| crystal | space group | functional | result |
|---|---|---|---|
| Cs8Zr4Ti12O35Te | P1 | r²SCAN | atomic volume 18.5 Å³ per atom |
| CuMg2AlSe4 | Pmn21 | r2SCAN+rVV10 | shear modulus G 21 GPa; Young modulus 56 GPa |